First-principles data

r2SCAN gives a Re_Ti center in rutile titanium(IV) oxide (net spin 2 μB at charge +1 and 3 μB at charge 0, in a metastable form at charge +1) (remark: depends on the cell's size; such barriers missed their lab check, and real ones can be far lower) a classical e⁻ capture barrier (CCD curve crossing, q_initial = +1) of 0.00 eV and an Eb (Marcus), electron capture, q = +1 of 0.00 eV.
DD-r2SCAN predicts that a N_i center in monoclinic zirconium(IV) oxide (net spin 1 μB at charge +4 and 0 μB at charge +3, in a metastable form at charge +3) (remark: one charge is never the lowest (negative U); the host also self-traps holes; such barriers missed their lab check, and real ones can be far lower) has a classical hole capture barrier at charge +3 from the configuration coordinate diagram of 0.05 eV and a Marcus barrier for hole capture in charge state +3 of 0.05 eV.
r2SCAN predicts that the (P_C + Ti_Si) complex in 4H-carborundum (on the quasi-cubic site of C and the quasi-cubic site of Si, net spin 0 μB at charge +1 and 1 μB at charge 0) (remark: from an extrapolated curve; such barriers missed their lab check, and real ones can be far lower) has a classical e⁻ capture barrier (CCD curve crossing, q_initial = +1) of 0.06 eV.